DFT results

Q: What does DFT-HSE06 give for NbV2Al3 in C2/m?
A: The bulk modulus is 155 GPa.

Task: estimate the DFT-HSE06 result for Cu2Al2Te3Se in C2.
Answer: highest zone-centre vibration of the computed cell 343.6 cm⁻¹